Compound, System, Functional, E_vac − E_CBM [eV]
I₂Li₄O, "two-dimensional crystal, biaxial strain ε_∥ = +1.5%", MS2, 1.16
InS, "sheet, on the lattice of InSe", HSE06, 4.79